According to r2SCAN shifted to the HSE06 gap, Nd$_{2}$(CN$_{2}$)$_{3}$ (C2/m, no. 12) has a long-wavelength refractive index of 2.07, an ion-clamped dielectric constant of 4.27, an index of refraction n for 589 nm light of 2.13, a long-wavelength birefringence of 0.731, a birefringence at a wavelength of 589 nm of 0.820 and an Abbe coefficient of 22.